Simulation summary

r²SCAN gives RuAl(110)/WC-type TaN(0001) CSL heterointerface (Ta-terminated TaN) with interstitial H (minimum-energy site, areal solute density 1/1.51 nm⁻², commensurate 6:10 surface cells, θ = 24.7°, ε(TaN) = 1.6%, -0.5%) (remark: an idealized interface, with no sites tried inside the TaN) a shortest H-Ru distance from the solute of 1.86 Å, a shortest H-Ta distance from the solute of 1.94 Å, a shortest H-Al distance from the solute of 2.53 Å, a Bader charge of the H solute of -0.60 e and a Voronoi volume of the H solute of 9.4 Å³.